formula, functional, remark, log10 doping limit (cm⁻³)
"GaSb doped to 10^20.56 cm⁻³ with zinc, grown at 700 °C in 10^−3 bar of hydrogen with the anion chemical potential a fraction 0.6 of the way from the anion-poor to the anion-rich limit, and subsequently annealed at 350 °C", our DFT code (r²SCAN), "in holes, at the solubility limit", 20.77
"crystal of ZnTe grown at anion share 1 and a temperature of 520 °C, with lithium doping of 10^16.9 per cm³", VASP (PBEsol), "in holes, at the solubility limit", 19.89
"SnS, doped with 10^19 cm⁻³ Na, grown at 450 °C with anion share 1", VASP (PBEsol with hybrid band edges), "in holes, at the solubility limit", 20.12
"crystal of ZnSe grown at anion share 1 and a temperature of 600 °C, with lithium doping of 10^17.3 per cm³", VASP (PBEsol), "in holes, at the solubility limit", 19.48
"crystal of ZnTe grown at anion share 0.42 and a temperature of 950 °C, with arsenic doping of 10^18.35 per cm³", our DFT code (r²SCAN), "in holes, at the solubility limit", 20.25
"crystal of GaSb grown at anion share 0.65 and a temperature of 400 °C, with cadmium doping of 10^19 per cm³", HSE (33% exact exchange) defect energies in mass action, "in holes, at the solubility limit", 19.53
Ge_(1−x)Si_x (x = 50%) doped with 10^19.6 cm⁻³ Ga and grown at 900 °C, "HSE (25% exact exchange in Si, 33% in Ge) defect energies with mass action", "in holes, at the solubility limit", 20.28
Al-doped 4H-SiC (10^18.3 cm⁻³) grown at 1700 °C with an anion share of 1, HSE06 defect energies in mass action, "in holes, at the solubility limit", 18.47
"crystal of MoSe₂ grown at anion share 0.9 and a temperature of 1100 °C, with niobium doping of 10^20 per cm³", VASP (PBEsol with hybrid band edges), "in holes, at the solubility limit", 20.58
"crystal of AlSb grown at anion share 1 and a temperature of 900 °C, with beryllium doping of 10^19.5 per cm³", HSE (33% exact exchange) defect and phase energies with PBEsol corrections in mass action, "in holes, at the solubility limit", 19.65
"GaSb-based alloy (AlSb fraction: 10%, dopant: Zn, doping level: 10^18.5/cm³, growth temp.: 525 °C, anion share: 0.2)", VASP (PBEsol with hybrid band edges), "in holes, at the solubility limit", 19.91
AlGaN of 30% aluminum composition grown at 1150 °C and Δμ(N) = −1 eV with 10^19 silicon atoms per cm³, "Our DFT code (r²SCAN, Freysoldt)", the most electrons that any dose of the donor gives, 20.04
"crystal of GaSb grown at anion share 0.8 and a temperature of 500 °C, with beryllium doping of 10^18.33 per cm³", VASP (PBEsol), "in holes, at the solubility limit", 20.32
"solid solution of 10 mol% WS₂ in MoS₂, Ta-doped at a level of 10^20.6 cm⁻³, grown under hydrogen (10^−2 bar, 1100 °C, anion share 0.7) and thermally annealed at 500 °C", VASP (PBEsol with hybrid band edges), "hydrogen from H2 or its compound with the anion, whichever gives it the lower chemical potential; in holes, at the solubility limit", 20.59
"co-doped SiGe alloy (Ge fraction: 10%, Ga doping: 10^15.5/cm³, Sb doping: 10^16/cm³, growth: 900 °C in 10^−1 bar hydrogen, post-growth anneal: 300 °C)", VASP (PBEsol with hybrid band edges), "in holes, at the solubility limit", 19.64
"GaSb-based alloy (AlSb fraction: 10%, dopant: Cd, doping level: 10^19/cm³, growth temp.: 525 °C, anion share: 0.2)", VASP (PBEsol with hybrid band edges), "in holes, at the solubility limit", 19.19